compound & symmetry & system & theory & remark & result & lab value \\
\hline
Pt$_{3}$Te$_{2}$ & I4/mmm & 2D sheet, 1 ML & rev-vdW-DF2 & - & work function 3.4 eV & - \\
HfSi$_{5}$N$_{8}$ & I-4 & neutral N vacancy defect (v$_{N}$) (next to 3 Si), 28 atoms/cell & PBEsol & - & mean outward shift of the defect site's first shell of neighbours -0.011 Å; largest shift of a host atom 0.186 Å & - \\
Cs$_6$ZnSe$_4$ & P6$_3$mc, no. 186 & - & PBE & - & mean electron mass 0.31 electron masses & - \\
cubic palladium diselenide & - & Sb-for-Se substitution (Sb$_{Se}$), substituted fraction x = 1/16 & PBEsol & - & density of states within about 0.4 eV of the Fermi level 0.553 states/eV per atom & - \\
TaIrTe4 & Pmn21 & sheet, 1 layer & PET-OMat-S+D3(BJ) (machine-learned potential) & - & energy of formation -0.2 eV per atom & - \\
Ni$_{4}$PtCo$_{2}$ & C2/m & - & PBE & - & density of states within about 0.4 eV of the Fermi level 1.345 states/eV per atom; spin polarisation near the Fermi level -69.65 %; largest spin moment on one atom 1.794 μB & - \\
SnSi$_{2}$O$_{6}$ & C222 & - & LDA & doubtful: it includes the strain energy of another functional's geometry & energy of mixing from SiO2 and SnO2 in the P6422 structure 0.306 meV/atom & - \\
AlCuCoMn & P4mm & (110) surface, 4.2 Å thin film & PBE & not the ground state & mean distance to the nearest neighbour 2.455 Å; distance between the film's outermost nuclei 2.420 Å; shortest distance between two atoms 2.395 Å & - \\
SnCu$_{3}$ & P6$_{3}$/mmc & (0001) surface, 8.4 Å thin film & r2SCAN & - & theoretical band gap 0.0 eV & bulk SnCu3 (phase not stated): band gap = 0 eV (a metal, no gap) \\
LaAlO$_{3}$ (lanthanum aluminum oxide) & I4/mcm & neutral La vacancy defect (v$_{La}$), 40-atom cell, chemical potentials of the pure elements & PET-OMat-S (machine-learned potential) & - & defect formation energy 11.8 eV & - \\
hexagonal dilithium peroxide & P6$_{3}$/mmc & (11-20) surface, 7.9 Å thin film & PBE & - & ionization potential 4.5 eV & - \\
Bi$_{2}$Ni & C2/m & (001) surface, 16.4 Å thin film & SevenNet-0 (machine-learned potential) & - & surface energy 0.2 J/m² & - \\
GeSi$_{3}$C$_{4}$ & P3m1 & In-for-Si substitution (In$_{Si}$) (site 2 of 3), with 16.7% indium & PBE0 & - & theoretical widest gap near the Fermi level 1.014 eV; theoretical gap between filled and empty levels 0.000 eV & - \\
SnGe & R-3m & - & PBE & - & density of states within about 0.4 eV of the Fermi level 0.082 states/eV per atom & - \\
Nb5V2 & C2/m & (100) surface, 4.6 Å film & r2SCAN & doubtful: it includes the strain energy of another functional's geometry & surface energy 2.3 J/m² & - \\
AlN (aluminium nitride) & F-43m & - & WC & - & theoretical band gap 3.2 eV & band gap = 5.4 eV (zincblende, indirect) \\
double perovskite TaLa$_{2}$LiO$_{6}$ & - & (010) surface, 11.5 Å thin film & PBE & - & electron affinity 2.1 eV & - \\
Ni$_{4}$CoY & Cmmm & - & MACE-MPA-0 (machine-learned potential) & - & shear modulus (Hill average) 69.74 GPa; Young's modulus (Hill average) 180.2 GPa; highest zone-centre vibration of the computed cell 283.9 cm⁻¹; energy of mixing from YNi5 and YCo5 in the P6/mmm structure 15.32 meV/atom; Poisson's ratio (Hill average) 0.292; longitudinal speed of sound in a polycrystal 5.546 km/s & - \\
MnCo2Ge & Fm-3m & (110) surface, 4.0 Å film & PBE & - & work function 4.5 eV & - \\
bismuthinite (Bi2S3) & Pnma & sheet, 2 layers & HSE06@PBE & - & theoretical smallest direct gap 2.049 eV & Bi2S3 (Pnma): smallest direct gap = 1.7 eV (electrodeposited film) \\
Mo$_{2}$S$_{3}$Se & P-6m2 & neutral S vacancy defect (v$_{S}$) (site 1 of 3), 36-atom cell, chemical potentials of the pure elements & rev-vdW-DF2 & - & defect formation energy 3.3 eV & - \\
Mg3ZnSe2S2 & Cmmm & - & PBEsol & - & volume 18 Å³ per atom & - \\
Al$_{3}$CoTi$_{2}$ & Pmm2 & Ga-for-Al substitution (Ga$_{Al}$) (site 5 of 6), with 16.7% gallium & r2SCAN+rVV10 & - & density of states within about 0.4 eV of the Fermi level 0.577 states/eV per atom; spin polarisation near the Fermi level -8.26 %; net spin moment of the cell 3.783 μB; largest spin moment on one atom 1.552 μB & - \\
AlGa$_{2}$AsSb$_{2}$ & Imm2 & - & LAK & doubtful: it includes the strain energy of another functional's geometry & energy of formation -0.3 eV per atom & - \\